Simulation summary

r2SCAN+rVV10 run on TlLuZr3S8 (P-3m1) finished: compression modulus = 27 GPa
r2SCAN run on GdMo2SiC (No. 63) finished: compression modulus = 176 GPa
r2SCAN run on SrEuRu4Ge4 (No. 123) finished: compression modulus = 93 GPa
r2SCAN run on NaAg2TaO4 (No. 13) finished: compression modulus = 77 GPa
r2SCAN+rVV10 run on Tl2PbTe2 (No. 160) finished: compression modulus = 25 GPa
r2SCAN run on fcc thorium finished: compression modulus = 56 GPa; vs experiment: bulk modulus 54.3 GPa (measurement temperature between 1 and 300 K)
r2SCAN+rVV10 run on Li4Ca3SnBi2 (I4mm) finished: compression modulus = 34 GPa
r2SCAN run on La2PdIn8 (No. 123) finished: compression modulus = 62 GPa